Simulation summary

According to DFT (r2SCAN), MoAl5 in P6_322 (remark: without LO-TO splitting) has an ω_max(Γ) of 420 cm^-1.